First-principles data

With DFT (r2SCAN), we obtain for Ba2PdCu3 (space group Fmmm) an average Bader volume of Ba of 27.4 Å3, an average Bader volume of Pd of 28.0 Å3 and an average Bader volume of Cu of 21.9 Å3.
With r2SCAN+U shifted to the HSE06 gap, we obtain for SrUCl6 (space group R-3, no. 148) a photon energy hν at the 1 per micron onset of direct absorption of 4.70 eV, a calculated energy difference ΔE (absorption onset minus band gap) of 1.40 eV, a photon energy hν at the 10 per micron onset of direct absorption of 4.80 eV, a coefficient of direct absorption for 589 nm light of 0.00 per μm and an ideal PCE at 0.5 μm absorber thickness (direct transitions only) of 0.2 %.
Calculations on Sr3Al2(SeO3)6 (space group R-3c) with DFT (r2SCAN) yield an Al 3p electron count per atom (filled states) of 0.7, a normalized first moment of the occupied Al 3p projected density of states about the VBM of -4.85 eV, a Se 4p electron count per atom (filled states) of 2.1, a normalized first moment of the occupied Se 4p projected density of states about the VBM of -4.83 eV, an O 2p electron count per atom (filled states) of 5.0 and a normalized first moment of the occupied O 2p projected density of states about the VBM of -2.64 eV.
Calculations on Nb2Ni2GeSi (space group Pmc21, no. 26) with DFT (r2SCAN) yield a spectral reflectance R(λ) at 450 nm of 50 %, a spectral reflectance R(λ) at 550 nm of 52 %, a spectral reflectance R(λ) at 633 nm of 51 % and a spectral reflectance R(λ) at 650 nm of 51 %.
With DFT (r2SCAN), we obtain for Ca12PtZn6 (space group Im-3, no. 204) a mean Bader charge on calcium atoms of 1.19 e, a mean Bader charge on platinum atoms of -3.86 e and a mean Bader charge on zinc atoms of -1.75 e.
Calculations on Fe2Rh9Pd (space group P4/mmm, no. 123) with DFT (r2SCAN) yield a formation enthalpy of -0.04 eV/atom.
Calculations on Cs3AsO3 (space group P213, no. 198) with r2SCAN+rVV10 yield a conduction-band density-of-states effective mass of 3.5 mₑ, a conduction band effective density of states N_c at 300 K of 1.6e+20 per cm³, an energy separation to the next conduction band of 0.00 eV, an effective mass of a hole (m*_h) of 4.4 mₑ, an effective hole mass for density of states calculations of 8.3 mₑ and an effective density of states for holes at T = 300 K of 6e+20 per cm³.
With r2SCAN+rVV10, we obtain for CsAcMnTe3 (space group P21/m, no. 11) an effective mass of holes in the b direction of 0.34 mₑ and a hole effective mass along a of 4.0 mₑ.
Calculations on Ti3WMn2 (space group P4/mmm, no. 123) with DFT (r2SCAN) yield a largest sphere-integrated spin magnetic moment of 3.18 Bohr magnetons.
Calculations on CaHfZn2 (space group P4/mmm, no. 123) with DFT (r2SCAN) yield a modulus of the hafnium nuclear quadrupole coupling e²Qq/h of 1776 MHz, a highest Hf NQR frequency of 381 MHz, a Zn-site V_zz of 1.46 ×10²¹ V/m², a (V_xx − V_yy)/V_zz at the Zn site of 0.00, a modulus of the zinc nuclear quadrupole coupling e²Qq/h of 4.30 MHz and a highest Zn NQR frequency of 1.29 MHz.
With r2SCAN+rVV10, we obtain for Ba3Ce2PaP6 (space group C2/m, no. 12) a formation enthalpy of -1.47 eV/atom.
With DFT (r2SCAN), we obtain for Pd4SnSb3 (space group Imm2, no. 44) a formation enthalpy of -0.45 eV/atom.
With r2SCAN+rVV10, we obtain for RbAgMg2Br6 (space group C2/c) a calculated minimum direct energy gap of 3.57 eV.
Calculations on KNa4GeAs3 (space group Pnma) with r2SCAN+rVV10 yield a dE_g/dP of -41.5 meV/GPa, a calculated volumetric deformation potential of the energy gap of 1.13 eV, a calculated derivative of the smallest direct gap with respect to ln V of 0.33 eV and an inverse volume compressibility of 27.2 GPa.
With r2SCAN+U+rVV10 shifted to the HSE06 gap, we obtain for CsMoH2Br8 (space group P-1) a calculated energy difference ΔE (absorption onset minus band gap) of 0.08 eV, a photon energy hν at the 10 per micron onset of direct absorption of 1.33 eV, a coefficient of direct absorption for 589 nm light of 19 per μm and an ideal PCE at 0.5 μm absorber thickness (direct transitions only) of 30.2 %.
Calculations on InGe2SbTe5 (space group P3m1) with r2SCAN+rVV10 yield an absorption cross section per unit volume of a small sphere in water from 400 to 700 nm of 8.2 μm²/μm³ and an absorption cross section per unit volume of a small sphere in water from 700 to 1350 nm of 3.1 μm²/μm³.
Calculations on Pb4MnS5 (space group I4, no. 79) with r2SCAN+rVV10 yield an absolute value of the spin moment μ_S at the Mn site (SOC included) of 4.32 Bohr magnetons.
With DFT (r2SCAN), we obtain for ScIn2Ga (space group P4/mmm, no. 123) an incompressibility of 70 GPa.
With r2SCAN+U shifted to the HSE06 gap, we obtain for Na2MnGeCl6 (space group R3) a static refractive index n(0) of 1.87, a high-frequency dielectric constant of 3.51, a RI at 589 nm of 1.93, an optical birefringence (λ → ∞) of 0.001, a double refraction for 589 nm light of 0.001 and a V-number of 21.
With DFT (r2SCAN), we obtain for ordered Mg0.5Zn0.5S (space group Pmn21, no. 31) an elastic stiffness C44 of 23.6 GPa, an elastic stiffness C55 of 24.1 GPa and an elastic stiffness C66 of 24.2 GPa.
With DFT (r2SCAN), we obtain for MoRh2B4 (space group Immm) a CIELAB lightness L* of 79, a CIELAB a* of -1, a CIELAB b* (+ yellow, − blue) of 1 and a CIELAB chroma C* of 2.
Calculations on FrAlTe2 (space group C2/c, no. 15) with r2SCAN+rVV10 yield a CBM effective mass of 0.59 mₑ.
With DFT (r2SCAN), we obtain for ZrNi2Rh (space group P4/mmm) an atomic volume of 13.7 Å^3/atom.
With DFT (r2SCAN), we obtain for Pt3AuB (space group C2/m, no. 12) an ε_2^inter(0.5 eV) of 71, an ε_2^inter(0.75 eV) of 52, an ε_2^inter(1 eV) of 33, an ε_2^inter(1.25 eV) of 25, an ε_2^inter(1.5 eV) of 20 and an ε_2^inter(2 eV) of 16.
With DFT (r2SCAN), we obtain for Sc3IrGa2 (space group P4/mmm) (remark: elastically unstable) an elastic stiffness C11 of 109 GPa, an elastic stiffness C12 of 122 GPa, an elastic stiffness C13 of 91.7 GPa, an elastic stiffness C33 of 122 GPa, an elastic stiffness C44 of 79.1 GPa and an elastic stiffness C66 of 78.6 GPa.
Calculations on ScMg2Zn (space group Cmcm, no. 63) with DFT (r2SCAN) yield an average Bader volume of Sc of 14.6 Å3, an average Bader volume of Mg of 10.9 Å3 and an average Bader volume of Zn of 39.9 Å3.
With DFT (r2SCAN), we obtain for CaYIr2Ga (space group Imm2, no. 44) a shear modulus μ of 44.5 GPa, a Young's modulus of 118 GPa, a Poisson's ratio of 0.33, a crystal density of 9.61 g/cm3, an inverse volume compressibility of 113 GPa and a universal anisotropic index of 0.60.
With hybrid DFT (HSE06), we obtain for MnFe3Sn2(PO4)6 (space group R3, no. 146) a largest magnitude of the magnetisation integrated over one Mn-centred atomic sphere of 4.14 Bohr magnetons, a largest magnitude of the magnetisation integrated over one Fe-centred atomic sphere of 3.99 Bohr magnetons and a largest magnitude of the magnetisation integrated over one O-centred atomic sphere of 0.10 Bohr magnetons.
Calculations on VF4 (space group P21/c, no. 14) with r2SCAN+U+rVV10 yield an elastic stiffness C11 of 39.8 GPa, an elastic stiffness C12 of 12.7 GPa, an elastic stiffness C13 of 21.5 GPa, an elastic stiffness C22 of 47.8 GPa, an elastic stiffness C23 of 31.6 GPa and an elastic stiffness C33 of 70.8 GPa.
With DFT (r2SCAN), we obtain for Y6C2O2N (space group C2/m, no. 12) a spectral reflectance R(λ) at 450 nm of 24 %, a spectral reflectance R(λ) at 550 nm of 29 %, a spectral reflectance R(λ) at 633 nm of 29 % and a spectral reflectance R(λ) at 650 nm of 28 %.
Calculations on Sr3BiI3 (space group Pm-3m, no. 221) with hybrid DFT (HSE06) yield a calculated bandgap of 1.85 eV.
With DFT (r2SCAN), we obtain for Mn6Ga2CN (space group Fm-3m, no. 225) a shortest Mn–C distance of 1.97 Å, a shortest Mn–N distance of 1.99 Å and a shortest Mn–Ga distance of 2.80 Å.